Computed values

- an isolated pair of neutral Be and Ti atoms, lowest electronic state found: scalar-relativistic r2SCAN highest occupied molecular orbital energy at a separation of 0.3 Å -4.45 eV, highest occupied molecular orbital energy at a separation of 0.35 Å -4.43 eV, highest occupied molecular orbital energy at a separation of 0.4 Å -4.48 eV, highest occupied molecular orbital energy at a separation of 0.45 Å -4.68 eV, highest occupied molecular orbital energy at a separation of 0.5 Å -5.03 eV, highest occupied molecular orbital energy at a separation of 0.6 Å -5.58 eV
- (101) surface of α-cristobalite SiO2 with a single-silanol density of 4.9 nm⁻², O atom (in C6H15O3Si; bonded to C and Si; accepting an H bond from O; one of 3 alike) of the adsorbed product of the step O-H* + Si(OEt)4 → O-Si(OEt)3* + EtOH, adsorption density 0.61 nm⁻²: PBEsol ΔSCF on r2SCAN+rVV10 geometries (remark: not checked against measurements; the product may have lower forms) ΔBE(O 1s) vs. O bonded to C and Si in TEOS(g) 0.55 eV
- amorphous In-Ga-O with In:Ga = 3:1, O atom (bonded to 2 In and 1 Ga; 2.61 Å from the defect) at interstitial H (charge -1; as H on metal; nearest metals In at 1.8 Å, In at 1.9 Å, Ga at 3.1 Å, In at 3.2 Å and In at 3.4 Å): r2SCAN meta-GGA (remark: not checked against measurements; a learned potential made the glass; usually not the lowest form at this charge; includes a lasting rearrangement of the glass; without the cell's charged background, about 0.2 eV higher per unit of positive charge; with the core hole its sign may differ) initial-state O 1s core-level binding energy shift relative to the O average in the defect-free film -0.20 eV, ΔEB(O 1s, initial state) with respect to the same site in the defect-free cell -0.06 eV
- gas-phase ion-pair formation e⁻ + SiH2Me2 → SiHMe2⁺ + H⁻ + e⁻: CCSD(T)//ωB97X-D3(BJ) (remark: not checked against measurements) thermochemical threshold at 0 K 10.00 eV
- gaseous HfCl3(O2CH), name: trichloro(formato)hafnium: ωB97X-D3(BJ) θ_min(Cl–Hf–O) 90 deg, maximum Cl-Hf-O angle 149 deg, angle subtended at Hf by two O atoms 59 deg
- gas-phase reaction Zn(NMe2) → Zn + NMe2: r2SCAN-D4//PBE0-D3(BJ) (remark: not checked against measurements) bond strength as the dissociation enthalpy at T = 298 K 50.5 kJ/mol
- amorphous In-Ga-Zn oxide (In:Ga:Zn = 3:1:2), O atom (bonded to 2 In and 2 Zn; 2.83 Å from the defect) at interstitial H (charge +1; as a hydroxyl; nearest metals Zn at 2.3 Å, Zn at 2.5 Å, Zn at 2.5 Å, In at 2.6 Å and In at 2.7 Å): HSE06 on r2SCAN geometries (remark: such values missed their lab check; a learned potential made the glass) ¹⁷O quadrupolar coupling constant C_Q 3.40 MHz
- the reaction TiI4* + SiH3* → TiI3* + SiH3I* on Si-terminated C49-TiSi2(021) (axes a < c < b): harmonic transition-state theory on optB88-vdW//rev-vdW-DF2 (remark: the same calculation in rev-vdW-DF2 missed its lab check on barriers; the surface itself rearranges; further bonds break past the saddle) log10(kf/s⁻¹) at 200 °C, per site at unit coverages -4.2, log10(kf/s⁻¹) at 300 °C, per site at unit coverages -1.3, log10(kf/s⁻¹) at 400 °C, per site at unit coverages 0.7, log10 of the backward rate constant in site⁻¹ s⁻¹ at 300 °C and unit coverages 6.7
- process e⁻ + HN3 → N2 + NH⁻ (dissociative attachment, gas phase), parent molecule: hydrazoic acid: B2GP-PLYP-D3(BJ)//ωB97X-D3(BJ) (remark: not checked against measurements) thermochemical threshold at 0 K 0.44 eV
- Hf_Rh in the outermost atomic layer of Rh(111): rev-vdW-DF2 z(Hf) − z(top atoms of clean surface) 0.17 Å, Hf offset from the lattice site 0.17 Å, shortest Hf–Rh distance 2.71 Å, Bader charge on Hf 1.52 e, maximum host-atom displacement 0.03 Å
- interstitial O in amorphous In-Zn oxide (In:Zn = 1:1), at a site where it rests at charge 0 as a peroxide ion, with O bonded to Zn at 1.96 Å, In at 2.13 Å, and O bonded to Zn at 1.92 Å, In at 2.35 Å, Fermi level at the conduction band minimum, against ½O2: DD-PBE0 (remark: a learned potential made the glass; not checked against measurements, and a related check on crystals missed; one site in one model) defect formation energy, q = 0 0.87 eV, defect formation energy, q = -2 -1.12 eV
- Σ5 (210)[001] symmetric tilt grain boundary in rock-salt HfN: PBEsol + Landauer transport (remark: the same calculation in r2SCAN missed its lab check on pure metals' clean boundaries) Sharvin-corrected specific resistance 0.898 fΩ m², ⟨R⟩, average electron reflection probability 50.4 %, Landauer conductance per unit area 0.5605 ×10¹⁵ S/m²
- a free-standing (110) film of 6 cation layers cut from tetragonal (P42/nmc) HfO2, indexed on a 3.6 × 3.6 × 5.2 Å cell, with 1 × (3 O replaced by 2 N) on each face per 26 Å² cell: r2SCAN+rVV10 (remark: not checked against measurements; it may have no barrier to the lower form; only metastable) cation layer 1–2 spacing (surface layer = 1, avg. of both sides) 2.454 Å, cation layer 2–3 spacing (surface layer = 1, avg. of both sides) 2.532 Å, cation layer 3–4 spacing (surface layer = 1, avg. of both sides) 2.503 Å
- rebonded SB steps on clean Si(001)-(2×1), reaction Si3H8(g) → SiH(SiH3)2* + H* (dissociative adsorption) at the two atoms of the upper terrace's last dimer (bare Si and bare Si), periodic surface cell, 4.73 nm²: rev-vdW-DF2//r2SCAN+rVV10 (remark: not checked against measurements; the steps were kept buckled, though a level form with spins is lower in some methods) precursor-state adsorption energy before reaction (negative = bound) -0.82 eV, reaction energy with the separated reactants as the zero of energy, to the product -2.28 eV
- ionizing collision of an electron with a free CClBr2I molecule producing CBr2I + Cl⁺ + 2e: PBE0-D3(BJ)//ωB97X-D3(BJ) thermochemical threshold at 0 K 15.75 eV
- Ir (Fm-3m), V_{Ir}: r2SCAN meta-GGA (remark: this method missed its lab check on diffusion in compounds, but not in pure metals) migration energy ΔEm 2.68 eV, activation energy of diffusion, formation plus migration 4.31 eV
- gas-phase reaction SiMe(NMe2)3 → SiHMe(NMe2)2 + MeN=CH2: ωB97M(2)//PBE0-D3(BJ) (remark: not checked against measurements) single-step barrier height in enthalpy at 298 K 334.8 kJ/mol
- InGaZnO4 (amorphous, quench rate = 3 K/ps), In atom (bonded to 6 O; 3.68 Å from the defect) at interstitial H (charge -1; as a hydroxyl; nearest metals Ga at 2.4 Å, Zn at 2.6 Å, Ga at 2.6 Å, In at 2.7 Å and In at 2.9 Å): r2SCAN meta-GGA (remark: such values missed their lab check, which had only other elements; a learned potential made the glass; metals trap two of the electrons, and in HSE06 such forms are almost never as stable as charge +1; includes a lasting rearrangement of the glass) quadrupole coupling constant C_Q of ¹¹⁵In -210 MHz, asymmetry parameter of the nuclear quadrupole interaction 0.39
- B2 PdAl (Pm-3m): r2SCAN meta-GGA (remark: not checked against measurements) Pd s contribution to the projected density of states at the Fermi level 5 %, PDOS_Pd-p(EF)/ΣPDOS(EF) 4 %, Pd d contribution to the projected density of states at the Fermi level 38 %, Al s contribution to the projected density of states at the Fermi level 8 %, PDOS_Al-p(EF)/ΣPDOS(EF) 45 %
- single gas-phase pair of neutral V and Se atoms, Φ = V/VC, with VC the bare-nucleus Coulomb repulsion, lowest electronic state found: scalar-relativistic r2SCAN (remark: not checked against measurements; r2SCAN's free V atom has a configuration that isn't the lowest in CCSD(T)) Coulomb screening factor for atoms 0.9 Å apart 0.0140, Coulomb screening factor for atoms 1 Å apart 0.00984, Coulomb screening factor for atoms 1.1 Å apart 0.00682, Coulomb screening factor for atoms 1.2 Å apart 0.00470, Coulomb screening factor for atoms 1.3 Å apart 0.00321, Coulomb screening factor for atoms 1.4 Å apart 0.00205
- gaseous AlMe2(nBu), name: butyldimethylaluminium: B2GP-PLYP-D3(BJ)//ωB97X-D3(BJ) (remark: not checked against measurements; the ion is at best metastable) AEA -0.05 eV, vertical photodetachment energy of the anion 0.67 eV
- gaseous S(OH)2⁺, doublet, cation of: dihydroxosulfur: ωB97X-D3(BJ) smallest sulfur–oxygen internuclear separation (central atom to ligand) 1.541 Å, longest center-to-ligand S–O distance 1.566 Å, angle subtended at S by two O atoms 102 deg
- SrNiSi3 (I4mm), r2SCAN structure: r2SCAN with spin–orbit coupling + Boltzmann transport with a constant relaxation time (remark: the same calculation in r2SCAN missed its lab check on Hall coefficients for a constant mean free path) weak-field ordinary Hall coefficient at 295 K with the magnetic field along the a axis 2.23 ×10⁻¹⁰ m³/C, low-field ordinary Hall coefficient RH at 295 K for B ∥ c 2.48 ×10⁻¹⁰ m³/C, directionally averaged low-field Hall coefficient R0 at T = 295 K 2.32 ×10⁻¹⁰ m³/C
- CaNi4Sn2 (I4/mcm), r²SCAN geometry: r2SCAN meta-GGA ballistic conductance per unit area across the (001) plane 0.579 ×10¹⁵ S/m², ballistic conductance per unit area across the (100) plane 0.379 ×10¹⁵ S/m², ballistic conductance per unit area across the (110) plane 0.369 ×10¹⁵ S/m², ballistic conductance per unit area across the (101) plane 0.519 ×10¹⁵ S/m², ballistic conductance per unit area across the (111) plane 0.472 ×10¹⁵ S/m²
- tetragonal Al3Zr, r²SCAN geometry: LAK average Fermi velocity 7.99 ×10⁵ m/s
- gas-phase dissociation InMe3(SMe2)⁻ (in loosely held pieces) → InMe2(SMe2) + CH3⁻: ωB97M-V//ωB97X-D3(BJ) (remark: not checked against measurements; the ion is at best metastable; a dipole-bound anion wouldn't show in this basis) fragmentation energy at 0 K 2.70 eV
- gas-phase electron-impact dissociative ionization e + PbH4 → PbH3⁺ + H + 2e: PBE0-D3(BJ)//ωB97X-D3(BJ) (remark: not checked against measurements) thermochemical threshold at 0 K 10.22 eV
- wurtzite-type GaN with lutetium substituted on 16.7% of the cation sites, (0001) thin film, in-plane biaxial strain +3%, one Ga40Lu8N48 quasirandom supercell, homogeneous ferroelectric switching along the path through the planar h-BN-like configuration: HSE06 on r2SCAN+rVV10 geometries (remark: not checked against measurements) ferroelectric switching barrier 332.5 meV per formula unit
- clean α-Al2O3(0001), I atom (bonded to Al of the surface; one of 2 alike) of reacted SiH2I2 (split into SiH (on O), H (on Al) and 2 × I (on Al)), adsorption density 0.73 nm⁻²: PBEsol ΔSCF on r2SCAN+rVV10 geometries (remark: its lab check passed, but had no case like this; other products may be lower) EB(I 3d5/2) (adsorbate-free surface E_vac = 0, calibrated to one experimental line) 623.75 eV
- gaseous HfCl3(NHtBu), name: (tert-butylamido)trichlorohafnium: B2GP-PLYP-D3(BJ)//ωB97X-D3(BJ) (remark: not checked against measurements) vertical IP 9.36 eV, adiabatic ionisation energy 8.80 eV, vertical electron affinity (VEA) -0.09 eV, AEA 0.50 eV, vertical photodetachment energy of the anion 1.63 eV
- bare (100) surface of TiN, ordered monolayer of the thiol C11H24S (R-SH → RS* + ½ H2, R = undecyl), packing density 4.48 molecules/nm², 2 per supercell: optB88-vdW on rev-vdW-DF2 geometries (remark: this kind of calculation missed its lab check; such changes were mostly too negative; noisy by about 0.05 eV) work function change upon coating 0.92 eV
- polar orthorhombic (Pca21) Hf0.5Zr0.5O2 with Ca on 6.25% of the cation sites and compensating vacancies on 3.12% of the O sites, (111) film at +2% biaxial strain, one quasi-random Hf15Zr15Ca2O62 cell: DFT-LDA (remark: not checked against measurements) mean static relative permittivity at constant strain 26.0, static dielectric constant perpendicular to the film plane at constant strain 26.1, ⟨ε∞⟩ 5.18, static dielectric constant along the long a axis at fixed strain 22.0, static relative permittivity εr along the b axis at constant strain 26.9, low-frequency dielectric constant along [001], the polar axis, at constant strain 29.1